DFT results

intermetallic Zr2Ta3Ir(10-10) surface in P6_3/mmc, top layer Zr2Ta, then 2 Ta
functional: r²SCAN
outer atoms move out from slab middle (Zr): -0.23 Å
outer atoms move out from slab middle (Ta): -0.10 Å

ZnGaAlO4 (zinc gallium aluminum oxide) in Imma, (110) face, top layer half a plane of Zn, then 2 O
functional: r²SCAN
outer atoms move out from slab middle (Zn): -0.58 Å

intermetallic Sr2Ir3CuGa4(112) surface in P-4m2, top layer IrGa, then Sr2IrCuGa2
functional: r²SCAN
outer atoms move out from slab middle (Ir): -0.15 Å
outer atoms move out from slab middle (Ga): -0.27 Å

LaPd4Sb (lanthanum palladium antimonide) in Cmmm, (010) face, top layer half a plane of LaSb, then Pd
functional: r²SCAN
outer atoms move out from slab middle (La): -0.59 Å
outer atoms move out from slab middle (Sb): -0.08 Å

C5H10CuO6(001) surface in P2_1, top layer O, then 2 H
functional: r2SCAN+rVV10
outer atoms move out from slab middle (O): -0.02 Å

inverse spinel nickel gallium oxide(110) surface in P4_122, top layer half a plane of Ga, then NiGaO4, Ga, NiGaO4, Ga, NiGaO4 and Ga
functional: r2SCAN+U
outer atoms move out from slab middle (Ga): -0.82 Å

Bi2AsS2(100) surface in C2/m, top layer Bi, then S and As
functional: r2SCAN+rVV10
outer atoms move out from slab middle (Bi): -0.23 Å

MnS2 (manganese disulphide) in Pnnm, (010) face, top layer S, then Mn
functional: r²SCAN
outer atoms move out from slab middle (S): 0.13 Å

α-distrontium diphosphate(100) surface, top layer O (out of SrO), then P, 2 O, O, Sr (out of SrO), 2 O, Sr, PO, PO, Sr, 2 O and SrO
functional: r²SCAN
outer atoms move out from slab middle (O): 0.04 Å

La3MnAlS7 in P63, (10-10) surface, ending in S over S and La
functional: r²SCAN
outer atoms move out from slab middle (S): -0.13 Å

ErZrSb (erbium zirconium antimonide) in I4/mmm, (101) face, top layer half a plane of Zr, then Er
functional: r²SCAN
outer atoms move out from slab middle (Zr): -0.20 Å

CuSeO4 (cupric selenate) in P2_1/m, (10-1) face, top layer half a plane of Cu, then O
functional: r²SCAN
outer atoms move out from slab middle (Cu): -1.21 Å